Simulation summary

Formula  Space group  Theory  Volume-normalized absorption cross section of a small nanosphere in water (400–700 nm) [μm²/μm³]  Volume-normalized absorption cross section of a small nanosphere in water (700–1350 nm) [μm²/μm³]
tetragonal CaCrFeC2  I-4m2  DFT (r2SCAN)  19  8.1
hexagonal Ba2Ag3In6  P-62m  DFT (r2SCAN)  16  4.6
Pr2Re3B6  C2/c  DFT (r2SCAN)  11  4.5
tetragonal IrZnGe  P4/nmm  DFT (r2SCAN)  12  8.1
tetragonal LaCu9Si4  I4/mcm  DFT (r2SCAN)  13  4.2
orthorhombic Pd2Si  Pnma  DFT (r2SCAN)  15  5.4
orthorhombic CaMg5Ga2  Immm  DFT (r2SCAN)  12  4.4
Ca2Ir2GaGe3  Cm  DFT (r2SCAN)  19  6.5
TiPH  P-6m2  DFT (r2SCAN)  14  2.4
rhombohedral LaY2Pt9  R-3m  DFT (r2SCAN)  12  4.1
orthorhombic LaRu2Ga3  Cmcm  DFT (r2SCAN)  21  5.8
orthorhombic SrPd2Ge  Pnma  DFT (r2SCAN)  19  8.2